Calculated properties

Task: estimate the r2SCAN with semicore states result for a Ga atom (bonded to 4 O at 1.80 to 1.87 Å) in a-Ga-Zn-O (cation ratio Ga:Zn = 1:2) (defect-free, quenched sample 7) (remark: such values missed their lab check; a learned potential made the glass).
Answer: ⁷¹Ga quadrupolar coupling constant C_Q 16.1 MHz

Q: What does r2SCAN+rVV10 give for an O atom (bonded to H and C, and to Ti of the surface; donating an H bond to O) of intact adsorbed acetylacetone (enol) on bare anatase TiO2(101) (coverage 0.86 per nm²)?
A: The bonded O–H distance is 1.01 Å, the bonded O–C distance is 1.32 Å, the O–Ti bond length to the surface is 2.64 Å, the H-bond distance between its own H and the accepting O atom is 1.60 Å and the Δz above the uppermost heavy atom of the adsorbate-free surface is 1.5 Å.

Task: estimate the PBEsol result for the band of the antisymmetric B-H stretch of BH2 bonded to two Ge (one mode per cell) at the reacting site after the step B2H6(g) → BH3* + BH3(g) (at two bonded surface atoms (bare Ge and bare Ge)) on otherwise H-passivated (110) surface of Si (1.3 nm² cell) (remark: not checked against measurements; the product may have lower forms).
Answer: I_IR per cell (E ⊥ surface) 1.5 km/mol

Q: What does r2SCAN give for an O atom (bonded to 2 In and 1 Ga; 3.02 Å from the defect) at an O vacancy (charge 0; the missing O was bonded to 2 In and 1 Ga; nearest metals In at 1.7 Å, Ga at 1.9 Å, In at 2.4 Å, In at 3.4 Å and In at 3.4 Å) in amorphous In-Ga oxide (In:Ga = 2:1) (remark: not checked against measurements; a learned potential made the glass; it may ionize in a larger cell; with the core hole its sign may differ)?
A: The O 1s binding energy shift without final-state effects, relative to the O average in the defect-free film is -0.50 eV and the initial-state contribution to the O 1s binding energy shift, referenced to the same atom with no defect present is 0.19 eV.

Q: What does HISS give for zirconium replacing scandium in bixbyite Sc2O3 (on the Sc site with 6 O neighbours at a mean 2.12 Å, net spin 0 μB at charge +1 and 1 μB at charge 0) (remark: one charge is never the lowest (negative U))?
A: The configuration-coordinate difference ΔQ between the q = +1 and q = 0 equilibrium geometries is 2.41 amu^½ Å and the largest shift in atomic position between the relaxed +1 and 0 charge states is 0.17 Å.

Q: What does HSE06-D3(BJ)//r2SCAN+rVV10 give for the reaction AlCH3(g) → AlCH3* (adsorption of a growth species) on hydrogen-terminated AlN(0001) surface (H on three top atoms in four, 1.00 nm² cell) (remark: not checked against measurements)?
A: The adsorbate binding energy E_b (negative if bound) is -3.43 eV.

Q: What does harmonic transition-state theory on r2SCAN+rVV10//rev-vdW-DF2 give for AlH(CH3)2* → Al(CH3)2* + H* on Ni-precovered Al/Ni-terminated NiAl(110) (22.4 Ni/nm²) (0.94 nm² cell) (remark: the same calculation in rev-vdW-DF2 missed its lab check on clean surfaces' barriers; the surface itself rearranges; may include the slab's own magnetism; the program warned about an electronic state; the layer rearranges into a higher form than its reference, and a lower one may exist; an adsorbed state may be short-lived; it may split as it lands)?
A: The log10(k_1/s⁻¹), forward step, T = 200 °C is 12.6, the log10(k_1/s⁻¹), forward step, T = 300 °C is 12.7 and the log10(k_1/s⁻¹), forward step, T = 400 °C is 12.8.

Task: estimate the rev-vdW-DF2 result for dissociation of adsorbed CH2CHNH2 into CHCHNH2* and H* on Al-terminated Ni2Al3(10-11) (remark: a much lower path may exist).
Answer: carbon-hydrogen distance in the activated complex (bond being broken) 1.39 Å, magnitude of the imaginary vibrational wavenumber at the saddle point, slab kept rigid 781 cm-1, net Bader charge of the adsorbate at the transition state -1.19 e and ZPE(TS) − ZPE(reactant state) -0.18 eV

Q: What does RPBE ΔSCF on r2SCAN+rVV10 geometries give for an F atom (bonded to Ir of the surface) of the adsorbed product of the step WF6 → WF5* + F* on pristine Ir(111) (coverage 0.98 per nm²) (remark: not checked against measurements; the product may have lower forms)?
A: The F 1s BE shift (after adding the work function of the surface without adsorbates, reference: F attached to W in WF6 vapor) is -5.92 eV.

Task: estimate the RPBE//rev-vdW-DF2 result for Br loss from adsorbed ScBr3 to give ScBr2* and Br* on the Al/Sc termination of Al3Sc(111) after preadsorption of 5.2 C2H5/nm² (1.16 nm² cell) (remark: the layer rearranges into a higher form than its reference, and a lower one may exist; getting through the layer probably has a higher barrier).
Answer: activation energy (E_a) relative to the adsorbed reactant state 1.83 eV and E_TS − E(gas-phase reactant) 1.53 eV

Task: estimate the HISS result for V_O + Cl near the Al2O3/In0.5Ga0.5As(001) interface with cation termination (0.1 Å into the In0.5Ga0.5As from interface 1, the upper cation-terminated (001) face of In0.5Ga0.5As against Al2O3) (remark: one site in one model; a metastable level in HSE06; includes a wider rearrangement of the stack; its depth differs with its charge; the same calculation in HSE06 missed its lab check).
Answer: ε(0/-1) − E_VBM, In0.5Ga0.5As 0.20 eV

Task: estimate the HISS result for a threefold-coordinated C atom (Si_3≡C•) near the interface of SiO2 on polar 4H-SiC faces (0.8 Å into the 4H-SiC from interface 2, the C face, (000-1), of 4H-SiC against SiO2, total charge +1, reaction: among the atoms of C-H + H on an anion, a step that breaks O-H and forms C-H) (remark: one path at one site in one model; a more direct path may be much lower; the same calculation in HSE06 missed its lab check).
Answer: reverse barrier 0.57 eV

Q: What does rev-vdW-DF2//r2SCAN+rVV10 give for the reaction Ru(dmbd)(CO)3 → C9H9O3Ru* + H* (dissociative adsorption; dmbd = 2,3-dimethylbutadiene) on bare Pt(111) surface (1.07 nm² cell) (remark: not checked against measurements; a bond of the adsorbed molecule has already changed; its electronic state is in doubt)?
A: The E_ads of the unreacted molecule (negative = bound) is -2.28 eV.

Task: estimate the r2SCAN+rVV10 result for a palladium interstitial defect in 2H-MoTe2.
Answer: palladium Bader net charge at a total defect charge of 0 -0.31 e

Q: What does dielectric-dependent range-separated hybrid r2SCAN give for Sc_Hf in free-standing monolayer 1T-HfS2?
A: The stable defect charge q (E_F = midgap) is -1 e, the highest stable charge state is 1 e and the lowest thermodynamically stable charge state is -1 e.

Q: What does HSE06 give for B on Si's site next to vanadium (V, which isn't a vacancy) on Si's site in 4H-SiC (P63mc) (4H polytype, charge -1, spin 1/2, on the hexagonal site of Si and the quasi-cubic site of Si, about C1 symmetry, nucleus: Si with 4 C at 1.85 to 1.89 Å, 3.11 Å from the atom with the most spin) (remark: the isotropic part lacks core polarization)?
A: The smallest-magnitude principal value of the ²⁹Si hyperfine tensor is -30.8 MHz, the ²⁹Si principal hyperfine coupling constant (intermediate in magnitude) is -31.2 MHz and the ²⁹Si HF tensor principal value A_ii (largest in magnitude) is -36.8 MHz.

Q: What does HSE06 on r2SCAN+rVV10 geometries give for rutile-type TiO2 with 4 substitutional P and 1 vacancy, both on the Ti sublattice, per 16 formula units (lowest arrangement found, stress-free, space group P1) (remark: not checked against measurements; the rutile cell can't hold a distortion that may lower it)?
A: The calculated band gap is 3.92 eV.

Q: What does PBEsol give for monoclinic (P21/c) ZrO2 with Tm on 6.25% of the cation sites and compensating vacancies on 1.56% of the O sites (stress-free, one quasi-random Zr30Tm2O63 cell) (remark: not checked against measurements)?
A: The ΔE relative to the polar Pca2_1 phase is -44.9 meV per formula unit.

Q: What does r2SCAN give for nickel replacing silicon in Pd2Si (#189) (the lowest of the inequivalent sites) (remark: not checked against measurements)?
A: The solution energy of Ni relative to bulk Ni and bulk Si is 2.01 eV.

Task: estimate the optB86b-vdW result for a bilayer of GaSe-type In2SSe (S-In-In-Se from the bottom) on InSe midway between AbbA BaaB and AbbA CbbC stacking (sites lettered from the bottom, anions in capitals, strained to a common lattice) (remark: not checked against measurements).
Answer: dipole potential step (upper vacuum relative to lower vacuum) 179.0 mV

Task: estimate the HSE06 result for an O-substituted N dangling bond with two Si back-bonds near the Si3N4/polar Al0.25Ga0.75N interfaces (1.8 Å into the amorphous Si3N4 from interface 2, the N face, (000-1), of Al0.25Ga0.75N against Si3N4) (remark: one site in one model; the defect moves or rebonds away from this site).
Answer: net magnetic moment (spin only) in charge state -2 0.00 Bohr magnetons, minimum bond length at the O atom (O–Si bond), charge state -2 1.535 Å and IAO charge of the O atom, charge state -2 -1.00 e

Task: estimate the r2SCAN with HSE06 band edges result for a boron interstitial defect in luzonite Ga3AlAs4 (#215) (an ordered alloy) (remark: a lower state may be missing; a charge may not be stable).
Answer: (1+/0) level relative to the valence band maximum 1.10 eV, (1+/0) level's depth below the conduction band minimum 0.57 eV, (0/1-) level relative to the valence band maximum 1.17 eV and (0/1-) level's depth below the conduction band minimum 0.50 eV

Task: estimate the optB86b-vdW on r2SCAN geometries result for cadmium replacing titanium in Ti2AlN (#194) (remark: not checked against measurements).
Answer: solution energy of Cd relative to bulk Cd and bulk Ti 3.54 eV

Task: estimate the RPBE result for a single Pd adatom on Rh(110) (remark: the same calculation in r2SCAN+rVV10 missed its lab check on metal adatoms).
Answer: adsorption energy relative to the free atom (negative = bound) -3.268 eV